compound	space group	case	method	remark	result
SiBrI(ads) → SiI(ads) + Br(ads) on Si-terminated C54-phase TiSi₂(111)	-	-	harmonic transition-state theory on RPBE//rev-vdW-DF2	the saddle has no imaginary mode on a rigid slab	decadic logarithm of the forward rate coefficient in s⁻¹ at 200 °C 5.7; decadic logarithm of the forward rate coefficient in s⁻¹ at 300 °C 6.8; decadic logarithm of the forward rate coefficient in s⁻¹ at 400 °C 7.7; log10 of the reverse reaction rate per site in s⁻¹ at unit coverages and 300 °C 7.3
adsorbed atomic H on Co/Si-terminated, (100)-oriented CoSi predosed with Si to a coverage of 12.8 × 10¹⁴ adatoms/cm²	-	1.17 nm² cell	rev-vdW-DF2	this method missed its lab check on clean surfaces; the surface itself rearranges	H₂(g)-referenced formation energy -0.20 eV; change in adsorption energy relative to the clean surface (positive = weaker binding) 0.02 eV
4H-carborundum	-	Ba-on-Si substitution (BaSi), on the 2a site with 4 C neighbours at a mean 1.88 Å	HSE06	-	shortest Ba–C separation, defect charge +2 2.39 Å; Ba off-site displacement, q = +2 0.01 Å; shortest Ba–C separation, defect charge +1 2.38 Å; Ba off-site displacement, q = +1 0.11 Å; shortest Ba–C separation, defect charge 0 2.37 Å; Ba off-site displacement, q = 0 0.15 Å
H₂O + GeF(OH)₃ reaction yielding HF + Ge(OH)₄ in water	-	undissociated molecules at 1 mol/L in pure water, no explicit solvent	LC-ωPBE-D3(BJ)/SMD//B3LYP-D4	checked against only a few measurements; the continuum hydrates HF too weakly	G(products) − G(reactants) at 25 °C 21.7 kJ/mol
Ti₃AlC(001)/a-HfO₂/Ti₃AlC(001) MIM structure	-	Ti atom (bonded to 2 O at 2.02 to 2.54 Å, 1 C at 2.14 Å and 3 Al at 2.76 to 3.12 Å; in the electrode's outer plane) in a stack	LAK ΔSCF on r2SCAN geometries	atoms' shifts narrowly missed their lab check; one small model of the interface; the stack's own moments are left out	Ti 2p3/2 binding energy relative to the Fermi level, calibrated to one measured line 454.85 eV; Ti 2p chemical shift from the mean binding energy in the electrode interior 0.68 eV
monoclinic hafnium(IV) oxide	-	interstitial B (Bᵢ), net spin 0 μB at charge +1 and 1 μB at charge 0	r2SCAN	one charge is never the lowest (negative U); the host also self-traps holes; such energies were too low in their lab check	vertical emission energy for recombination of a valence band hole with the defect in charge state 0 2.81 eV
clean c-TaN(100) with a distorted structure	-	surface Ta atom (bonded to H and 5 N, and to B of the adsorbate; 0.6 Å below the adsorbate-free surface's top heavy atom; one of 2 alike) beside reacted B2H6 (rearranged), coverage 0.65 per nm²	r2SCAN ΔSCF on r2SCAN+rVV10 geometries	its lab check passed, but had no case like this; the thin slab distorts; the surface is metastable, as it has a lower form; the slab is probably too thin, so it may be 0.4 eV off; other products may be lower	Ta 4f7/2 core-level shift with respect to the substrate line -0.25 eV; Ta 4f7/2 BE shift from the substrate line (initial-state part only) -0.39 eV; ΔBE_final(Ta 4f7/2) vs. substrate peak 0.14 eV
freestanding (011)-oriented monoclinic Hf₀.₅Zr₀.₅O₂ (P21/c) thin film with a thickness of 6 cation layers	-	Hf and Zr in alternate planes, bare	r2SCAN+rVV10	not checked against measurements	γ_surf (mean of both faces) 1.88 J/m^2; ΔE_tot w.r.t. the bulk P21/c phase 735.9 meV per cation; abs(E_vac(top face) − E_vac(bottom face)) 0.00 eV
Si(100)-(2×1) with 0.5 ML OH and 0.5 ML H (one of each on every dimer, OH all on one side of the row)	-	band of the O-H stretch of OH bonded to Si (one mode per cell) at the reacting site before the step O-H* + SiMe3(NMe2) → O-SiMe3* + HNMe2, 1.2 nm² cell	PBEsol	-	vibrational frequency in the harmonic approximation 3676 cm^-1
the Σ3 (44-5)/(-2-27)[1-10] asymmetric tilt grain boundary in fcc Ir	-	-	PBEsol	the same calculation in r2SCAN missed its lab check	GBE (grain boundary energy) 1.568 J/m^2
H/Pt(111) with 7.5 H atoms nm⁻² adsorbed on the originally clean surface	-	reaction 1/2 H2(g) → H(surface), 0.80 nm² cell	RPBE//r2SCAN+rVV10	r2SCAN+rVV10 missed its lab check; r2SCAN+rVV10's magnetism here may be an artefact	ΔE_r averaged over coverage from 0 to this value -0.31 eV; incremental reaction energy, averaged from 5.0 per nm² up to this coverage -0.26 eV
a-Al₂O₃ with 7.2 F/nm²	-	ligand transfer F* + TiCl4 → Cl* + TiFCl3, which hands Cl to a top Al atom (originally bonded to 2 O and 2 F), 1.11 nm² cell	r2SCAN+rVV10	one patch of a glass that a learned potential made; the surface is metastable, as it has a lower form	ZPE correction to the activation energy from the adsorbed state -0.04 eV; change in zero-point energy from the separated reactants to the transition state 0.01 eV; zero-point correction to the adsorption energy before reaction 0.05 eV; ZPE(separated products) − ZPE(separated reactants) -0.01 eV
Y,Nb-codoped polar orthorhombic Hf₀.₅Zr₀.₅O₂ (Pca2₁) with 12.5% Y and 12.5% Nb on the cation sites	-	stress-free, one quasi-random Hf12Zr12Y4Nb4O64 cell, uniform polarization reversal through the tetragonal structure	r2SCAN+rVV10	-	mean anion travel with respect to the cation sublattice 0.566 Å; effective anion charge averaged over the switching path -1.98 e
the Si-terminated fluorite CoSi2(111) / 14.7 O atoms per nm² / Si-terminated fluorite CoSi2(111) junction	-	listed from the bottom up, close-packed rows parallel, the two leads twinned	PBEsol	the same calculation in r2SCAN missed its lab check; an idealized interface; the parted faces rebuild	work of separation at the weakest cut 1.19 J/m^2
Si–O bond-breaking reaction between H2O and the organosilicate low-k model compound Si(OSiH₃)₂(CH₃)-OSiH₃ in the aqueous phase	-	3 further explicit waters, in pure water, associative path	PBE0-D3(BJ)/SMD//B3LYP-D4	this method missed its lab check	Gibbs free energy of association of the separated reactants into the reactant complex at 25 °C 24.5 kJ/mol; free energy of TS1 with respect to the isolated reactants at 25 °C (Si–O formation with 2 H transfers) 110.1 kJ/mol; Gibbs free energy of the first intermediate (adduct) relative to the separated reactants at 25 °C 103.0 kJ/mol; relative Gibbs energy of the adduct INT2 (25 °C, separated reactants as zero) 100.7 kJ/mol; relative Gibbs energy of transition state 3 (Si-O cleavage and 3 H transfers, separated reactants = 0, 25 °C) 106.2 kJ/mol; product-complex free energy at 25 °C, referenced to the free reactants 25.3 kJ/mol
oxygen vacancy in amorphous In–Ga–O (In:Ga = 1:5)	-	180-atom sample no. 6, Fermi level at the conduction band minimum, against ½O2	HISS	a learned potential made the glass; not checked against measurements	formation energy E^f[X^q] of the lowest-energy site, q = 0 2.62 eV
an isolated pair of neutral Mg and Ar atoms	-	lowest electronic state found, relative to the separate atoms	scalar-relativistic MP2	not checked against measurements	interaction potential at an internuclear distance of 1.5 Å 11.02 eV; interaction potential at an internuclear distance of 1.6 Å 7.658 eV; interaction potential at an internuclear distance of 1.8 Å 3.891 eV; interaction potential at an internuclear distance of 2 Å 2.152 eV; interaction potential at an internuclear distance of 2.2 Å 1.290 eV; interaction potential at an internuclear distance of 2.4 Å 0.813 eV
elementary step HCOOH* → HCO* + OH* over Mo(110) in the presence of 2.7 preadsorbed CH₂CHCH₂ species per nm²	-	1.12 nm² cell	harmonic transition-state theory on optB88-vdW//rev-vdW-DF2	the same calculation in rev-vdW-DF2 missed its lab check on clean surfaces' barriers; may be too fast, as any rise to the separated fragments isn't counted	log10 of the reverse reaction rate per site in s⁻¹ at unit coverages and 300 °C -2.7
gas-phase dissociative ionization e⁻ + InMe(SiMe3) → InMe⁺ + SiMe3 + 2 e⁻	-	-	ωB97M-V//ωB97X-D3(BJ)	not checked against measurements	thermodynamic threshold (T = 0 K) 8.54 eV
InGaZnO₄ (indium gallium zinc oxide)	P2/m	Li-vacancy pair (LiZn–VIn), with its cations ordered, on the In site with 6 O neighbours at a mean 2.19 Å, net spin 2 μB at charge 0 and 1 μB at charge -1	DD-r2SCAN	the same atoms are lower as another defect; such values missed their lab check	lattice relaxation energy in charge state 0, starting from the relaxed structure of charge state -1 1.17 eV; dimensionless Huang–Rhys coupling constant S for the defect relaxing in charge state 0 from its charge -1 geometry 37; effective phonon energy at charge 0, 0/-1 configuration coordinate 27 meV; lattice relaxation energy in charge state -1, starting from the relaxed structure of charge state 0 1.29 eV; dimensionless Huang–Rhys coupling constant S for the defect relaxing in charge state -1 from its charge 0 geometry 36; effective phonon energy at charge -1, 0/-1 configuration coordinate 32 meV
gaseous BH(NMe2)	-	name: (dimethylamido)hydridoboron	r2SCAN-D4//ωB97X-D3(BJ)	not checked against measurements	first vertical ionization energy 7.72 eV; adiabatic ionisation potential (AIP) 6.56 eV
LaAlO₃ perovskite	-	(110) film at -2% biaxial strain, space group Imma, pseudocubic axes a ≤ b	r2SCAN+rVV10	not checked against measurements	cell length a 3.767 Å; b-axis length 3.768 Å; lattice parameter c 3.705 Å; V/f.u. 52.56 Å³; mean angle subtended at a shared anion by adjacent octahedral cations 171.0 deg; maximum deviation of the cell angles from 90° 1.9 deg
β-trisilicon tetranitride	-	interstitial Au (Auᵢ), charge 0, spin 1/2, about C3h symmetry, nucleus: Au with 9 N at 2.54 to 2.88 Å and 3 Si at 2.70 Å, part of the defect and with the most spin	r2SCAN on HSE06 geometries	transition-metal guests' couplings missed their lab check	A_iso(¹⁹⁷Au) 2630 MHz; ¹⁹⁷Au anisotropic hyperfine coupling b (A_∥ = a + 2b) 0.88 MHz
pseudomorphic Fe on Au(110)	-	-	RPBE	the same calculation in r2SCAN+rVV10 missed its lab check on wetting; two layers have merged into one denser, buckled layer; includes a change of the substrate itself; a form with a torn or sheared substrate is lower	ΔE per atom for adding monolayer 2 from unstrained bulk metal 0.75 eV
removal of one chlorine atom from an isolated SiH₂ClI molecule to leave SiH₂I	-	-	PBE0-D3(BJ)//ωB97X-D3(BJ)	not checked against measurements	bond strength (BDE, 0 K) 4.48 eV
atomic chlorine adsorbed as a layer on Si-terminated Mo₅Si₃(110)	-	1.01 nm² cell	rev-vdW-DF2	-	electron work function at a surface coverage of 5.0 nm⁻² 5.42 eV; Δq_Bader per adsorbate (mean, negative for electron gain) at 5.0 nm⁻² -0.59 e; electron work function at a surface coverage of 6.0 nm⁻² 5.58 eV; Δq_Bader per adsorbate (mean, negative for electron gain) at 6.0 nm⁻² -0.61 e; electron work function at a surface coverage of 7.0 nm⁻² 5.56 eV; Δq_Bader per adsorbate (mean, negative for electron gain) at 7.0 nm⁻² -0.61 e
pristine NiAl (110) facet	-	C atom (in C5O5W; bonded to O and W; one of 4 alike) of reacted W(CO)6 (split into C5O5W (on Al and Ni) and CO (on Ni)), coverage 1.08 per nm²	RPBE ΔSCF on r2SCAN+rVV10 geometries	its lab check passed, but had no case like this; other products may be lower	C 1s binding energy (referenced to the Fermi level, calibrated to one measured line) 285.83 eV
chromium-doped Hf₀.₅Zr₀.₅O₂, monoclinic P21/c polymorph, 12.5% cation-site substitution, 3.12% of O sites vacant as compensation	-	stress-free, one quasi-random Hf14Zr14Cr4O62 cell	r2SCAN	not checked against measurements	direction-averaged optical permittivity 4.80
ZrO₂ in the tetragonal P42/nmc phase with 6.25% yttrium and 6.25% tantalum substitution on the cation sublattice	-	clamped to the polar phase's (001) plane at -2% biaxial strain, in its own lowest orientation, one quasi-random Zr28Y2Ta2O64 cell	PBEsol	not checked against measurements	shortest pseudocubic lattice parameter 4.957 Å; intermediate pseudocubic lattice parameter 5.155 Å; longest pseudocubic lattice parameter 5.186 Å
removal of one chlorine atom from an isolated GaHCl₂ molecule to leave GaHCl	-	-	PBE0-D3(BJ)//ωB97X-D3(BJ)	not checked against measurements	bond strength (BDE, 0 K) 4.27 eV
SiF₃I_ads → SiF₃_ads + I_ads on silicon-terminated NbSi₂(101̄2)	-	-	optB88-vdW//rev-vdW-DF2	the same calculation in rev-vdW-DF2 missed its lab check	forward barrier E_a,fwd, referenced to the adsorbed reactant 0.15 eV; transition-state energy referenced to the vapor-phase reactant -0.24 eV
the aqueous cleavage of the Si-O bond of Si(OH)2F-OSi(OH)3 (a cluster model of SiO2) by water (helped by F⁻)	-	3 further explicit waters, etchant at 1 mol/L, associative path	ωB97M-V/SMD//B3LYP-D4	this method missed its lab check	activation free energy at 25 °C (largest rise from the reactants or any earlier minimum) 54.1 kJ/mol; log10 of the reaction rate per bond in 1/s from the Eyring equation at 25 °C with 1 M etchant 3.3; log10 k_Eyring (second order, per bond, k in L mol⁻¹ s⁻¹, dilute limit, 25 °C) 5.1